Task: estimate the HSE06 result for Ge1 Ir4 Si3 Zr4 [Pm] (uniaxially strained by -3% along [100]).
Answer: volume 15.8 Å³ per atom

Q: What does rSCAN give for Li2 Mg1 S4 Sn1 [I-4] (remark: doubtful: it includes the strain energy of another functional's geometry)?
A: The energy of formation is -1.24 eV per atom.

Q: What does SCAN give for CsF [Fm-3m] (on the lattice of TlF)?
A: The hole mass (harmonic mean over directions) is 1.299 m_e.

Task: estimate the r2SCAN result for Al3 As1 In2 P4 [R3m] (-0.8% (0001) biaxial strain).
Answer: volume 22.7 Å³ per atom

Task: estimate the PBEsol result for C1 S1 Sc2 [R-3m].
Answer: density of states within about 0.2 eV of the Fermi level 0.078 states/eV per atom

Q: What does MACE-MPA-0 (machine-learned potential) give for CaZnOS [Cmc21]?
A: The volume is 17.7 Å³ per atom.

Task: estimate the MACE-MPA-0 (machine-learned potential) result for In2 O6 Sb1 Sc1 [R3].
Answer: volume 13.5 Å³ per atom

Q: What does EV93 give for B4P3As [I-42m] (-1% uniaxial strain along [001])?
A: The mean electronic relative permittivity is 9.252 and the long-wavelength refractive index (mean over directions) is 3.042.

Task: estimate the r²SCAN+rVV10+SOC result for C5H10N2NiO8 [P-1] (at a pressure of 4 GPa).
Answer: calculated band gap 2.57 eV

Task: estimate the PBEsol result for Rh5Ni3 [I-4m2] (on the lattice of Co5Ni3).
Answer: mean distance to the nearest neighbour 2.428 Å and mean distance from the Rh site to its 12 nearest neighbours 2.453 Å

Task: estimate the HSE06 result for Ga1 O4 Ta1 [P21212].
Answer: energy relative to the P2/c order 45.02 meV/atom

Task: estimate the r2SCAN result for Cr1 Mo1 O6 V2 [R3] (-0.8% (0001) biaxial strain) (remark: doubtful).
Answer: net moment 0.12 μB per atom